AsPdY(11-20) surface (#186) (4.3 Å film) was studied in TASK, where its CBM depth below vacuum equals 2.6 eV. Within PBEsol, F6LaNaRb2(100) surface (#87) (12.7 Å film) is found to have a CBM depth below vacuum of 1.7 eV. Within PBEsol, a sheet of Sn4GeS5Se5 (remark: doubtful) is found to have a CBM depth below vacuum of 5.6 eV. O5Sc2Zn2(10-10) surface (#164) (8.3 Å film) was studied in r2SCAN, where its CBM depth below vacuum equals 3.7 eV. LiO4PZn(100) surface (#82) (11.8 Å film) was studied in PBEsol, where its CBM depth below vacuum equals 3.8 eV. Within r2SCAN, GeMg2O4(010) surface (#55) (9.0 Å film) is found to have a CBM depth below vacuum of 2.8 eV. Within HSE06, IK2O6Y(110) surface (#225) (8.7 Å film) is found to have a CBM depth below vacuum of 3.3 eV. AlGa2Sb3(100) surface (#36) (6.5 Å film) was studied in r²SCAN+D3(BJ)-ATM, where its CBM depth below vacuum equals 4.3 eV. A 2D slab of ordered PtS0.5Se1.5 was studied in r2SCAN (remark: doubtful), where its CBM depth below vacuum equals 4.6 eV. The (010) surface of SbAlTe3 (P21/m) (4.0 Å film) was studied in HSE06, where its CBM depth below vacuum equals 3.6 eV. Within HSE06, CdPb4S5(001) surface (#87) (8.8 Å film) is found to have a CBM depth below vacuum of 3.1 eV. Within r2SCAN, the (010) surface of Li3AlGa2O6 (Cm) (4.6 Å film) is found to have a CBM depth below vacuum of 3.6 eV. CrRbSe2(11-20) surface (#164) (7.6 Å film) was studied in mBEEF, where its CBM depth below vacuum equals 3.1 eV. A (100) film of TiGeO4 (about 9 Å thick (on the ordered crystal's own axes)) was studied in PBEsol, where its CBM depth below vacuum equals 4.5 eV. A (110) film of Pb3S2I2 (about 12 Å thick (on the ordered crystal's own axes)) was studied in HSE06, where its CBM depth below vacuum equals 3.4 eV. A substitutional Br impurity at the F site (Br_F) in a sheet of CuF3 (1 in 24) was studied in r²SCAN+D4 (remark: doubtful), where its CBM depth below vacuum equals 8.4 eV. Cu2GeSe3(010) surface (#36) (10.1 Å film) was studied in r2SCAN, where its CBM depth below vacuum equals 4.6 eV. Within PBEsol, ordered Mg0.5Cd0.25Zn0.25Se(100) surface (#121) (8.9 Å film) is found to have a CBM depth below vacuum of 5.4 eV. The (010) surface of CaO3 (Aea2) (9.1 Å film) was studied in BEEF-vdW, where its CBM depth below vacuum equals 2.4 eV. Within r2SCAN, the (11-20) surface of MgTlO6I (P312) (7.8 Å film) is found to have a CBM depth below vacuum of 6.7 eV. ordered Mg0.5Zn0.5Te(110) surface (#122) (15.5 Å film) was studied in PBEsol+D3(BJ), where its CBM depth below vacuum equals 3.6 eV. A sheet of MgV2O2F8 (C2/m) (1 layer) was studied in HISS, where its CBM depth below vacuum equals 5.5 eV. A 2D slab of Hf2S10Sn2Zr (#8) (1 layer) was studied in rVV10, where its CBM depth below vacuum equals 6.0 eV. Within PBEsol, the (010) surface of TlF (Pmmn) (13.3 Å film) is found to have a CBM depth below vacuum of 2.9 eV.